{"compound": "monoclinic gallium(III) oxide", "system": "vacancy on the Ga sublattice (VGa), Ga sublattice position coordinated by 4 O atoms, mean separation 1.84 Å, total spin magnetization 2 μB (charge state -1), 1 μB (charge state -2), metastable state of the -2 defect", "method": "HSE06 hybrid DFT", "remark": "one charge is never the lowest (negative U); such values missed their lab check", "Franck–Condon shift dFC in charge state -1, from the geometry of charge state -2 [eV]": 1.24, "Huang–Rhys factor in charge state -1, starting from the geometry of charge state -2": 30, "effective vibrational quantum ħΩ at charge -1 along the generalized coordinate Q between charge states -1 and -2 [meV]": 35, "Franck–Condon shift dFC in charge state -2, from the geometry of charge state -1 [eV]": 1.25, "Huang–Rhys factor in charge state -2, starting from the geometry of charge state -1": 28, "effective vibrational quantum ħΩ at charge -2 along the generalized coordinate Q between charge states -1 and -2 [meV]": 39}